Simulation summary

crystal, symmetry, system, functional, remark, net magnetic moment [μB/atom]
half-Heusler BiGdPd, -, -, PBEsol+SOC, -, 2.32
Hf-Co-Pd compound Hf5Co4Pd, "P4/mmm, #123", -, HSE06, -, 0.38
MnNiSe3 (manganese nickel selenide), "R-3, #148", "(10-11) face, d_slab = 10.1 Å", GGA-PBEsol, -, 0.46
Co-Cu compound Co3Cu5, "Fmmm, #69", -, r²SCAN, -, 0.68
Zr-Fe-Cu compound Zr4FeCu3, "P4/mmm, #123", "(110) face, d_slab = 11.3 Å", HSE03, -, 0.25
Mn2Fe3Ni2, C2/m, "(100) surface, 9.9 Å film", r²SCAN, not the ground state, 2.31
Cr-Ir compound CrIr3, "Pm-3m, #221", "(111) face, d_slab = 6.5 Å", r²SCAN, doubtful, 0.51
Mn2CoBi3S6, C2/m, -, HISS, -, 0.70
Mn-Co-Ni compound MnCoNi2, "I4/mmm, #139", "(100) face, d_slab = 6.9 Å", r²SCAN, -, 1.71
B3C2Gd2, "Cmmm, #65", "(010) face, d_slab = 6.8 Å", HSE06, -, 2.06
N2TeU2, "I4/mmm, #139", "(101) face, d_slab = 7.3 Å", r2SCAN+SOC, -, 0.76
Fe6NiPt, P4/mmm, -, r²SCAN, -, 2.32
AlB2-type B2Cr, "P6/mmm, #191", -, HSE06, -, 0.71
Fe7Si, I4/mmm, "(100) surface, 9.8 Å film", r²SCAN, -, 2.16
Ir-Co compound Ir3Co, "P-6m2, #187", "(11-20) face, d_slab = 8.1 Å", HSE06, -, 0.70
BaVNiP2 (barium vanadium nickel phosphide), "I-4m2, #119", "(100) face, d_slab = 3.9 Å", r²SCAN, -, 0.20
Co-Ni-Al compound CoNi3Al3, "Imm2, #44", "(100) face, d_slab = 6.6 Å", HSE06, "doubtful: the cells may be in different spin or electronic states, so their differences needn't come from the stated change", 0.44
CaLa2O2 (calcium lanthanum oxide), -, "(101)-oriented slab, about 12 Å thick, orientation given in the ordered crystal's axes, with neodymium in place of the outermost lanthanum", GGA-PBEsol, -, 0.56
Co-Pt-Cu compound CoPtCu5, "Cm, #8", -, LDA, -, 0.21
Nb3VTe8 (niobium vanadium telluride), "R-3m, #166", "2D sheet, 2-layer slab", HSE06+D3(BJ), not the ground state, 0.24
BrCl5Cs2KMo, "I4mm, #107", -, HSE06, -, 0.30
Co-Ni-Al compound Co3NiAl3, "R3m, #160", "(11-20) face, d_slab = 4.0 Å", GGA-PBEsol, -, 0.63
Co2Pt3Ni4, C2/m, -, LDA, -, 0.80
FeWO4Cl, P4/nmm, "sheet, 2 layers", PBEsol+U, not the ground state, 0.71